First-principles data

When SrRhF₆(112̄0) (#166) (10.8 Å film) is calculated with r2SCAN (remark: doubtful: the smearing may have much effect on the result), the largest local magnetic moment (spin contribution) is 0.666 Bohr magnetons. When ordered Ga₀.₆Al₀.₄P₀.₆Sb₀.₄ (#8) is calculated with PBE0, the computed widest DOS gap near the Fermi level EF is 1.647 eV and the computed energy separation between the highest filled and lowest empty states is 1.647 eV. When Zr₂AuAg(110) (#99) (9.8 Å film) is calculated with optB88-vdW, the near-Fermi-level density of states (DOS, window half-width ≈ 0.2 eV) is 0.786 states/eV per atom. We ran r2SCAN on Te at the Sb position (Te_Sb) (site 3 of 3) in ordered In₀.₈Al₀.₂Sb (#119) (20% Te) and found that its cell length a is 4.653 Å, its unit-cell edge length c is 32.68 Å, its average bond length at the dopant site (4 nearest neighbors) is 2.940 Å and its volume change per atom is 4.107 %. When Al substituting for Si in Ti4Si2CN (P-3m1) (1 in 8) is calculated with MS-B86bl (remark: doubtful: it includes the strain energy of another functional's geometry), the ΔE_sub is 0.17 eV. We ran PBEsol on ordered TaVSi₂As₁.₅P₀.₅ (#107) and found that its near-Fermi-level density of states (DOS, window half-width ≈ 0.4 eV) is 0.276 states/eV per atom and its mixing energy relative to TaVSi₂As₂ and TaVSi₂P₂ in the P4mm structure is 16.65 meV per atom. When As at the Si position (As_Si) in Y₃Ag₃Si₂Ge (#157) (1 in 6) is calculated with r2SCAN, the ΔE_sub is -0.95 eV. When neutral Ca on the Tl site (Ca_Tl) in inverse perovskite Ca₃TlN (40-atom cell, from the pure elements) is calculated with PBEsol (remark: doubtful), the formation enthalpy is 1.55 eV. We ran r2SCAN on Bi at the Ti position (Bi_Ti) in orthorhombic calcium titanate (#62) (1 in 8) and found that its ΔE_sub is 8.66 eV. We ran optB88-vdW on MgInVCl₆ (#149) and found that its near-Fermi-level density of states (DOS, window half-width ≈ 0.2 eV) is 0.666 states/eV per atom, its spin polarization near the Fermi level is 99.91 % and its largest local magnetic moment (spin contribution) is 2.047 Bohr magnetons. When a 2D sheet of FeRhSe₂ (#115) (3 layers) is calculated with HSE06+D3(BJ), the near-Fermi-level density of states (DOS, window half-width ≈ 0.2 eV) is 0.298 states/eV per atom. When Ge at the Pt position (Ge_Pt) in Pt₃In₂ (#194) (1 in 24) is calculated with r2SCAN, the near-Fermi-level density of states (DOS, window half-width ≈ 0.4 eV) is 0.265 states/eV per atom. We ran r2SCAN on a neutral Ga vacancy defect (Vac_Ga) (site 2 of 2) in ordered Sc₀.₃₇₅Ga₀.₃₇₅Al₀.₂₅N (#35) (32-atom cell) (remark: doubtful) and found that its total spin moment ms of the cell is 1 Bohr magnetons. We ran PET-OMAD-S (machine-learned potential) on neutral Be on the Ge site (Be_Ge) in BeGePAs (#9) (40-atom cell, from the pure elements) and found that its formation enthalpy is 0.65 eV. We ran PBEsol on Mn at the Ru position (Mn_Ru) in MgLa₄Ru (#216) (1 in 4) (remark: doubtful) and found that its total spin moment ms of the cell is 0.222 Bohr magnetons and its largest local magnetic moment (spin contribution) is 0.099 Bohr magnetons. When Nb₂Sn₃(010) (#64) (10.1 Å film) is calculated with r2SCAN, the mean NN distance is 2.870 Å, the geometric slab thickness excluding atomic radii is 9.251 Å and the shortest interatomic distance is 2.843 Å.